Computed values

Crystal & Space group & Case & Functional & Remark & Result \\
\hline
rhombohedral BiAgSTe & R3m & - & PET-OMAD-S (machine-learned potential) & without LO-TO splitting & top zone-centre optical mode 184 cm-1 \\
HfTi3Mo2Pt2 & I4mm & - & PET-OMat-S (machine-learned potential) & - & volume 16.4 Å3/atom \\
h-boron nitride & P6$_{3}$/mmc & - & rVV10 & - & lowest Γ-point phonon frequency excluding acoustic modes (imaginary reported as negative) 46.78 cm-1 \\
trigonal Sn$_{2}$HfS$_{5}$Se & P3m1 & on the lattice of HfTi2S5Se & r2SCAN+D3(BJ)+SOC & - & calculated lowest direct bandgap 1.185 eV \\